Calculations on the reaction CH3OH* + F* → CH3O* + HF* on Mo(321) precovered with 10.8 F per nm² (1.11 nm² cell) with r2SCAN+rVV10//rev-vdW-DF2 (remark: the same calculation in rev-vdW-DF2 missed its lab check on clean surfaces' barriers) yield an Ea relative to separately adsorbed reactants of 0.27 eV and a reverse reaction barrier with respect to separately adsorbed products of 0.39 eV.